Computed values

Compound	Space group	Case	Method	Remark	Result
rearranged form of amorphous Al2O3 with F, after adsorbing 5.4 HF per nm²	-	removal of one surface atom as H2O(g), 1.11 nm² cell	RPBE//r²SCAN+rVV10	not checked against measurements; a rebuilt layer, which a real surface needn't reach; an upper bound; one patch of a glass that a learned potential made	removal energy (at the easiest site found, with any ligands taken from the surface) 0.63 eV
vitreous Hf2Si2O5N2	-	reaction Si-N + HF → Si-F + H-N of one molecule with one Si-N bond, 2 typical bonds, averaged	r²SCAN+rVV10	this method missed its lab check on reaction energies; a learned potential made the glass; the search is unsure in glasses with a metal; many such bonds gave no path; at some sites the attacked bond doesn't fully break	reaction energy (from the free gas and the empty glass, negative if favourable) -0.49 eV
B2 ScCd	Pm-3m	r2SCAN structure	r²SCAN + spin-orbit coupling	-	mean Fermi velocity 4.66 ×10⁵ m/s
O_i in a-In-Ga-O (In:Ga = 1:2)	-	at a site where it rests at charge 0 as a peroxide ion, with O bonded to Ga at 1.90 Å, Ga at 1.97 Å, and O bonded to In at 2.15 Å, In at 2.26 Å, Fermi level at the conduction band minimum, against ½O2	DFT-r2SCAN	a learned potential made the glass; not checked against measurements, and a related check on crystals missed; a single hole may be bound too weakly; one site in one model	formation energy (charge -1) -0.09 eV
Al on Ru's site in a stack of amorphous Al2O3 between Ru(0001) electrodes	-	at interface 1 in the electrode's terminating plane, bound to 1 O + 9 Ru, defect density 10.5×10¹³ per cm²	DFT-r2SCAN	one site in one model; not checked against measurements	formation energy at the electrode's Fermi level (against fcc Al and hcp Ru) -1.89 eV
Al(CH3CH(CH2)CH3)2F* decomposition to Al(CH3CH(CH2)CH3)2* + F* on the Al termination of Al3Ti(110)	-	-	harmonic transition-state theory on RPBE//rev-vdW-DF2	only an estimate, as no saddle converged	log10 of the forward rate constant in s⁻¹ (200 °C) 8.6; log10 of the forward rate constant in s⁻¹ (300 °C) 9.4; log10 of the forward rate constant in s⁻¹ (400 °C) 10.0; log10 of the backward rate constant in s⁻¹ (300 °C, per site at unit coverages) 9.9; log10 of the reaction probability per collision from the gas (300 °C) -8.1
amorphous In-Ga-Zn oxide (In:Ga:Zn = 1:3:2)	-	Ga atom (bonded to 4 O at 1.84 to 1.89 Å), defect-free, quenched sample 1	HSE06 on r²SCAN geometries	such values missed their lab check; a learned potential made the glass	quadrupole coupling C_Q of ⁷¹Ga -11.5 MHz
clean W(110)	-	N atom (bonded to 2 C, and to 2 W of the surface) of intact adsorbed imidazole, adsorbed at a surface density of 0.88 × 10¹⁴ per cm²	r²SCAN ΔSCF on r²SCAN+rVV10 geometries	not checked against measurements	core-level N 1s binding-energy shift (relative to N bonded to 2 C in gaseous imidazole, after adding the adsorbate-free surface's work function) -0.85 eV; initial-state part of the N 1s shift (relative to N bonded to 2 C in gaseous imidazole, after adding the adsorbate-free surface's work function) 2.82 eV; final-state (screening) part of the N 1s shift (relative to N bonded to 2 C in gaseous imidazole, after adding the adsorbate-free surface's work function) -3.67 eV
isolated Li⁰–Sb⁰ atom pair	-	lowest electronic state found, head-on collision, vs. center-of-mass energy	scalar-relativistic MP2	not checked against measurements	distance of closest approach (at 1000 eV) 0.3345 Å; distance of closest approach (at 3000 eV) 0.202 Å
the reaction Al(CH3)F* → Al(CH3)* + F* on Rh(111)	-	-	harmonic transition-state theory on optB88-vdW//rev-vdW-DF2	the same calculation in rev-vdW-DF2 missed its lab check on barriers	log10 of the forward rate constant in s⁻¹ (200 °C) -1.5; log10 of the forward rate constant in s⁻¹ (300 °C) 1.2; log10 of the forward rate constant in s⁻¹ (400 °C) 3.0; log10 of the backward rate constant in s⁻¹ (300 °C, per site at unit coverages) 12.3
a-InGaZnO4 (cooling rate 270 K/ps)	-	O atom (bonded to 1 In, 2 Ga and 1 Zn; 2.68 Å from the defect) at an O vacancy holding one H (charge +1; as H on metal; the missing O was bonded to 2 In and 2 Zn; nearest metals Zn at 1.7 Å, Zn at 2.0 Å, In at 2.1 Å, In at 3.0 Å and In at 3.5 Å)	HSE06 on r²SCAN geometries	such values missed their lab check; a learned potential made the glass	quadrupole coupling C_Q of ¹⁷O 3.97 MHz
gaseous WF5	-	-	ωB97M-V//PBE0-D3(BJ)	-	ground-state spin multiplicity 2
β-Si3N4(0001) with 6.0 OH and 6.0 NH per nm²	-	reaction O-[C3H9Si]* + Hf(NMe2)4 → O-Hf(NMe2)3* + [C3H9Si]NMe2 (Hf(NMe2)4 = tetrakis(dimethylamido)hafnium) at a full inhibitor layer of (dimethylamino)trimethylsilane (bound by SiMe3(NMe2) + H* → SiC3H9* + C2H7N; 2.0 per nm²), 1.50 nm² cell	r²SCAN+rVV10	not checked against measurements; from a constrained structure, not a true saddle; the slab has a lower form	transition-state energy (relative to the separated reactants) 1.76 eV; activation barrier (from the adsorbed state) 2.31 eV
InAs	-	chlorine substituting for arsenic (Cl_As), charge state +2, free-carrier scattering neglected	r²SCAN + T-matrix and Boltzmann transport	this method missed its lab check on dopants that give free carriers; the defect's scattering is probably a little low; the host's gap nearly or wholly closes in this functional	lattice thermal conductivity at 300 K (1e17 defects/cm³) 24.1 W/(m K); lattice thermal conductivity at 300 K (1e18 defects/cm³) 23.5 W/(m K); lattice thermal conductivity at 300 K (1e19 defects/cm³) 19.5 W/(m K); lattice thermal conductivity at 300 K (1e20 defects/cm³) 10.9 W/(m K); lattice thermal conductivity at 300 K (1e21 defects/cm³) 4.59 W/(m K)
otherwise hydrogen-covered silicon (110) face	-	cell's unreacted Si-H bonds (9, held in place) around the step GeH3* → GeH* + H2(g) (at two bonded surface atoms (Si-GeH3 and Si-H)), slab model with a cell area of 1.3 nm²	PBEsol Born charges	not checked against measurements; the product may have lower forms; rough, from few k-points	summed infrared intensity of their stretches (after the step, field normal to the surface) 51 km/mol
amorphous phase of In-Ga-Zn-O with 2:1:2 cation stoichiometry	-	In atom (bonded to 5 O; 2.68 Å from the defect) at interstitial H (charge -1; as a hydroxyl; nearest metals Zn at 2.6 Å, In at 2.7 Å, In at 2.7 Å, In at 2.8 Å and Zn at 3.0 Å)	DFT-r2SCAN	not checked against measurements; a learned potential made the glass; metals trap two of the electrons, and in HSE06 such forms are almost never as stable as charge +1; includes a lasting rearrangement of the glass; without the cell's charged background, about 0.2 eV higher per unit of positive charge; with the core hole its sign may differ	initial-state In 1s binding-energy shift (relative to its element's mean in the defect-free film) 0.12 eV; initial-state In 1s binding-energy shift (relative to the same atom without the defect) 0.23 eV
AlH3I* → AlH3* + I* on the Al-terminated Al3Ta(110) surface	-	-	harmonic transition-state theory on rev-vdW-DF2	this method missed its lab check on barriers	log10 of the forward rate constant in s⁻¹ (200 °C) 11.7; log10 of the forward rate constant in s⁻¹ (300 °C) 11.9; log10 of the forward rate constant in s⁻¹ (400 °C) 12.1; log10 of the backward rate constant in s⁻¹ (300 °C, per site at unit coverages) 10.9
rutile TiO2 with 1 Sc for Ti and 1 Cl for O in 8 formula units	-	lowest arrangement found, stress-free, space group Cm, the ideal rutile cell's axes a ≤ b, single domain at 0 K and fixed strain	DFT-PBEsol	the same calculation in r2SCAN+rVV10 missed its lab check; seems to include a switch that may be irreversible; the cell is polar, so this may be a frozen ferroelectric's response; undoped rutile TiO2 comes out much too soft	permittivity between fields of ±1 MV/cm (along a) 122; polarization induced by 1 MV/cm (along a, in the stiffer sense) 5.89 μC/cm²; energy density stored at 1 MV/cm (along a, in the stiffer sense) 2.77 J/cm³; polarization induced by 1 MV/cm (along a, in the softer sense) 15.50 μC/cm²; energy density stored at 1 MV/cm (along a, in the softer sense) 2.95 J/cm³
polar o-phase (Pca21) HfO2 (001) film with 6 layers of metal ions and vacuum on both sides	-	in-plane lattice biaxially strained by +3%, c is the polar axis, negative face decorated with H⁺ and positive face with OH⁻, each at 1 per 28 Å²	one-shot HSE06 on r²SCAN+rVV10 orbitals and geometries	not checked against measurements	surface energy (mean of both faces, relative to the equally strained crystal and free H2O at 0 K) 1.25 J/m²; energy relative to the bulk monoclinic (P21/c) phase without strain and free H2O at 0 K 509.1 meV per cation; energy of the equally strained crystal that it was cut from relative to the bulk monoclinic (P21/c) phase without strain 149.2 meV per cation
amorphous In2O3	-	O atom (bonded to 4 In; 2.99 Å from the defect) at an O vacancy (charge +2; the missing O was bonded to 3 In; nearest metals In at 2.5 Å, In at 2.9 Å, In at 3.2 Å, In at 3.6 Å and In at 3.8 Å)	LAK on r²SCAN geometries	such values missed their lab check; a learned potential made the glass; includes a lasting rearrangement of the glass	quadrupole coupling C_Q of ¹⁷O -1.82 MHz
H/Si(001)-(2×1) with one Ga atom at the nearest like surface site not directly bonded to the active site	-	reaction H* + H* → H2(g) (recombinative desorption) at the two atoms of one dimer (Si-H and Si-H), no H bonded to Ga, surface unit cell of 2.36 nm²	RPBE//r²SCAN+rVV10	not checked against measurements	reaction energy (to the separated products) 1.79 eV; reaction energy (to the adsorbed products, before desorption) 1.80 eV; desorption energy of the gaseous product -0.01 eV
clean Ru(0001)	-	reaction Mo(cht)(CO)3 → Mo(cht)(CO)2* + CO* (Mo(cht)(CO)3 = tricarbonyl(cycloheptatriene)molybdenum), 1.01 nm² supercell, gas pressure 10 Pa	transition-state theory on optB88-vdW//r²SCAN+rVV10	r2SCAN+rVV10 missed its lab check on sticking probabilities; a higher saddle may lie on the way; a lower path may exist; the adsorbed molecule has a nearly broken bond	log10 of the rate constant of the reaction from the adsorbed state in s⁻¹ (250 °C) 6.8
SiO2 (amorphous, low density)	-	reaction Si-O + HF → Si-F + H-O of one molecule with one Si-O bond, attack at the Si of one SiO4 unit, 1.62 Å bond taken as typical, leaving O shared by 2 Si with a bridging angle of 125°	r²SCAN+rVV10	this method missed its lab check on reaction energies; the glass is a bond-switching model; the attacked bond doesn't fully break	free energy of reaction (each gas at 1 bar, 25 °C) 1.05 eV; free energy of reaction (each gas at 1 bar, 400 °C) 1.65 eV; free energy of reaction (each gas at 1 bar, 900 °C) 2.42 eV
gaseous nitrogen trifluoride (NF3)	-	F atom (bonded to N; one of 3 alike), free molecule	r²SCAN+rVV10	-	bond length F-N 1.38 Å
a shorted capacitor of tetragonal (P4mm) PbTiO3 (001) between RuO2-ended SrRuO3(001) electrodes	-	25 cation planes thick, ending in PbO, cubic perovskite SrRuO3 strained to fit the film, abrupt single-domain model, planes counted from the interface that the polarization points away from	r²SCAN+rVV10	not checked against measurements	out-of-plane polar cation-anion offset in cation plane 1 0.36 Å; out-of-plane polar cation-anion offset in cation plane 2 0.27 Å; out-of-plane polar cation-anion offset in cation plane 3 0.37 Å; out-of-plane polar cation-anion offset in cation plane 4 0.29 Å; out-of-plane polar cation-anion offset in cation plane 5 0.37 Å; out-of-plane polar cation-anion offset in cation plane 6 0.29 Å
4H-SiC	-	nickel substituting for silicon (Ni_Si), 4H polytype, charge -1, spin 3/2, on the hexagonal site of Si, about C3v symmetry, nucleus: Ni with 4 C at 1.97 to 1.99 Å, part of the defect and with the most spin	r²SCAN on HSE06 geometries	-	net spin on the atom (in its Voronoi cell) 1.578 electrons
one Ga atom on free-standing monolayer 1H-WS2 with one S vacancy in the upper face	-	where it lands from above, in a periodic sheet of 80 atoms	HSE06+rVV10 on r²SCAN+rVV10 geometries	-	highest filled level relative to the vacuum (on the atom's side) -5.34 eV; lowest empty level relative to the vacuum (on the atom's side) -4.39 eV
reaction Mo((CH3)3CN)2Cl2* → Mo(CH3C(CH2)(CH3)N)((CH3)3CN)Cl2* + H* on Mo(110) precovered with 6.8 N per nm²	-	periodic surface cell of 1.75 square nanometres	harmonic transition-state theory on RPBE//rev-vdW-DF2	the surface itself rearranges; the layer rearranges into a higher form than its reference, and a lower one may exist	log10 of the backward rate constant in s⁻¹ (300 °C, per site at unit coverages) 2.7; log10 of the reaction probability per collision from the gas (300 °C, if the layer doesn't block it) -19.3
gaseous CF3OCF=CF2	-	name: perfluoro(methyl vinyl ether)	ωB97M-V//ωB97X-D3(BJ)	-	change in the cation's energy on relaxing from the neutral's geometry -1.03 eV
w-Ga0.75Sc0.25N with 6.25% O on the anion sublattice and 2.08% compensating vacancies on the cation sublattice	-	fully relaxed, single Ga35Sc12N45O3 SQS, single domain	DFT (LDA)	not checked against measurements	piezoelectric constant e33 1.60 C/m²; piezoelectric constant e31 -0.63 C/m²; piezoelectric constant e15 -0.30 C/m²; piezoelectric constant e31,f of a clamped film -1.40 C/m²
aqueous cleavage of the Si-N bond of Si(NH2)2F-NHSiH3 (a cluster model of silicon nitride) by water (helped by NH4⁺)	-	3 extra explicit H2O, [etchant] = 1 M, associative pathway	r²SCAN-D4/SMD//B3LYP-D4	this method missed its lab check	Gibbs energy of the reactant complex relative to the separated reactants (25 °C) 20.3 kJ/mol; Gibbs energy of the first transition state relative to the separated reactants (Si-O forms, 25 °C) 39.5 kJ/mol; Gibbs energy of the first intermediate relative to the separated reactants (adduct, 25 °C) 25.4 kJ/mol; Gibbs energy of the second transition state relative to the separated reactants (H transfer, 25 °C) 28.7 kJ/mol; Gibbs energy of the second intermediate relative to the separated reactants (adduct, 25 °C) 23.4 kJ/mol; Gibbs energy of the third transition state relative to the separated reactants (2 H transfers, 25 °C) 19.1 kJ/mol
the gas-phase dissociative electron attachment e⁻ + PO2F → PO2⁻ + F	-	-	PBE0-D3(BJ)//ωB97X-D3(BJ)	not checked against measurements	thermochemical threshold energy at 0 K 1.77 eV